DFT results

* Lu-In compound LuIn₂ (Cmmm): r²SCAN+rVV10 elongation of the equilibrium crystal shape 1.06, flatness of the Wulff polyhedron 1.04, mean specific surface energy of the Wulff polyhedron 1.137 J/m2, nanoparticle formation energy (size 5 nm) -0.279 eV atom⁻¹, ECS sphericity 0.94
* kesterite-type Ag₂ZnGeS₄: a calculation of effective masses (r²SCAN on HSE06's structure, without spin-orbit coupling) abs(E_v↑ − E_v↓) 0.00 eV
* Zr₄N₃ (zirconium nitride) (C2/m), neutral N monovacancy (V(N)): r²SCAN with the RPA's correction vacancy formation energy for the most electronegative species with RPA correction 3.79 eV
* BaNi2Al3 (Cmcm): r²SCAN shear modulus 52 GPa, tensile modulus 130 GPa